Fe2Co2Si (R-3m) by PBEsol => bulk modulus B_0 229 GPa
Be2Sn2P3As (C2) by r²SCAN => bulk modulus B_0 76 GPa
Hf4Si2CO (#164) by SevenNet-0 (machine-learned potential) (remark: doubtful: it relaxed to a cell whose proportions differ from the given one's by over 8%) => bulk modulus B_0 154 GPa
SC16 gallium arsenide by r²SCAN => bulk modulus B_0 68 GPa; vs observed: GaAs (F-43m): bulk modulus 76 GPa (polycrystal, 298 K)
ZrNb2N (#129) by r²SCAN => bulk modulus B_0 199 GPa
K2Li2HfSe4 (C2/m) by r²SCAN => bulk modulus B_0 34 GPa
Pb2Mg2SnSe5 (R3m) by PET-MAD-S 1.6 (machine-learned potential) => bulk modulus B_0 54 GPa
Na3Tl3Ga2N6 (#174) by SevenNet-l3i5 (machine-learned potential) => bulk modulus B_0 57 GPa
lithium metagermanate (Li2GeO3) (#44) by MACE-MPA-0 (machine-learned potential) => bulk modulus B_0 74 GPa
ZrRuCoAl (F-43m) by MACE-MPA-0 (machine-learned potential) => bulk modulus B_0 182 GPa
Na2Ge2Se5 (#14) by MACE-MPA-0 (machine-learned potential) => bulk modulus B_0 13 GPa
NiTlSe (#12) by PET-OMat-S (machine-learned potential) => bulk modulus B_0 25 GPa